DFT results

r2SCAN meta-GGA gives Na2VAlO4 (No. 12) (alternating spin-up and spin-down (001) planes) (remark: doubtful: it includes the strain energy of another functional's geometry) an energy relative to the ferromagnetically initialized configuration of -1.20 meV per V atom. DFT (PBEsol) gives ZrSi3C4 (No. 160) a theoretical density of 3.922 g/cm3, an average nearest-neighbor distance of 1.849 angstrom, a lattice parameter a of 2.974 angstrom, a length of lattice vector c of 37.06 angstrom and a mean Zr-site bond distance (CN = 4) of 2.133 angstrom. DFT (PBEsol) gives BSbO4 (No. 152) a calculated band gap of 2.4 eV. DFT-LDA gives TiMo (No. 65) a B0 of 205 GPa. DFT-LDA gives Fe6GaSb (P-6m2) (spins ferromagnetic) (remark: doubtful: it includes the strain energy of another functional's geometry) an enthalpy of formation of 0.0 eV atom⁻¹. r2SCAN+D3(BJ) predicts that InAlSb2 (No. 26) has a calculated minimum direct energy gap of 0.914 eV. DFT (PBE) gives Mg14CuCoO16 (No. 123) (-4.5% biaxial strain parallel to (001), zero out-of-plane strain) a largest on-site spin moment of 0.472 μB. r2SCAN+rVV10 gives Mo3SnSe8 (No. 187) (constrained to the Mo3SnS8 lattice) an average nearest-neighbor distance of 2.549 angstrom and a mean Se-site bond distance (CN = 3) of 2.549 angstrom. DFT (PBEsol) predicts that CaBaHfZrO6 (No. 6) (+3% [100] uniaxial strain) has a volume of 14 Å³/atom. SCAN gives scandium aluminate (ScAlO3) (No. 8) (remark: doubtful) a hole conductivity effective mass (directional harmonic mean) of 3.106 m₀. DFT (PBE) gives dihafnium sulfide (Hf2S) (No. 194) (under 4 GPa) a volume of 19 Å³/atom. PW91 predicts that Cu3TaAs2I2 (No. 35) (+0.75% (010) biaxial strain) has a hole conductivity effective mass (directional harmonic mean) of 0.503 m₀, an E_strain of 0.550 meV/atom and a mean in-plane stress σ∥ (positive = tensile) of 0.474 GPa. HSE06 hybrid DFT gives Sn3S5Se (No. 156) a calculated minimum direct energy gap of 1.984 eV. PBE+D4 gives a sheet of In2SeS (biaxial strain ε∥ = +1%) a hole conductivity effective mass (directional harmonic mean) of 4.553 m₀, an E_strain of 1.450 meV/atom and an average in-plane stress (tensile positive) of 0.703 N/m. DFT (PBE) predicts that MgHgZn2Te4 (No. 115) (-0.75% [100] uniaxial strain) has a volume of 32 Å³/atom. DFT (PBEsol) gives PrAu2Cd (No. 225) (+0.75% (001) biaxial strain) (remark: not the ground state) a volume of 21 Å³/atom. WC+SOC gives WTaSi2 (No. 26) a near-Fermi-level density of states (DOS, window half-width ≈ 0.2 eV) of 0.626 states/eV per atom. DFT (PBE) gives CuGaAl (No. 69) (+1.5% (001) biaxial strain) a near-Fermi-level density of states (DOS, window half-width ≈ 0.2 eV) of 0.339 states/eV per atom. GFN1-xTB (tight binding) gives GaAlP2 (Cm) (+1.2% uniaxial strain along [010]) an E_strain of 0.985 meV/atom and a uniaxial stress σ (positive in tension) of 1.197 GPa. MACE-MPA-0 (machine-learned potential) gives Cd4STe3 (No. 6) (remark: without LO-TO splitting) a highest optical phonon frequency at Γ of 219 cm-1. DFT (PBE) gives InAlC (No. 216) (remark: doubtful) a mean magnitude of the group velocity on the Fermi surface of 10.83 10⁵ m/s. DFT (PBEsol) predicts that a sheet of MnFeBr4 (constrained to the MnFeCl4 lattice) has a total DOS at the Fermi energy of 0.786 states/eV per atom, a spin polarisation near the Fermi level of -99.76 % and a largest on-site spin moment of 4.274 μB. rev-vdW-DF2 predicts that ScGe2SbTe5 (No. 156) (remark: doubtful: the k-points may have missed a band edge, or a crossing of bands) has an effective mass of electrons of 0.58 m₀. DFT (PBEsol) gives PbCdSe2 (No. 156) an effective mass of electrons of 0.34 m₀. r2SCAN meta-GGA gives InAlPSb (No. 160) a near-Fermi-level density of states (DOS, window half-width ≈ 0.2 eV) of 0.019 states/eV per atom. DFT (PBEsol) predicts that BaCaSb4O12 (No. 162) has an enthalpy of formation of -2.0 eV atom⁻¹. optB88-vdW gives Ti3W3C5 (No. 8) (+2.4% biaxial strain parallel to (001), zero out-of-plane strain) a calculated band gap of 0.0 eV. DFT (PBE) predicts that Li2TaNbO6 (R-3) (at 2.5 GPa) has a volume of 11 Å³/atom. r2SCAN meta-GGA gives Al2PAs (R3m) a calculated minimum direct energy gap of 2.637 eV. RPBE gives a sheet of BiSbS3 (remark: doubtful) a valence band maximum below the vacuum level of 6.2 eV. DFT (PBEsol) gives InGa2AlSe6 (No. 146) (+1.6% (0001) biaxial strain) (remark: doubtful) a near-Fermi-level density of states (DOS, window half-width ≈ 0.2 eV) of 0.017 states/eV per atom. rev-vdW-DF2 gives Sc2Ge2Te5 (No. 164) (+2.4% biaxial strain parallel to (0001), zero out-of-plane strain) an E_strain of 9.082 meV/atom and a mean in-plane stress σ∥ (positive = tensile) of 2.070 GPa.